Calculations on ordered Mg0.25Cd0.5Zn0.25Te0.5S0.5 (Cmm2, no. 35) with HSE03 (remark: doubtful: it includes the strain energy of another functional's geometry) yield a mixing energy relative to MgCd2ZnTe4 and MgCd2ZnS4 in the P-42m structure of 49.62 meV/atom.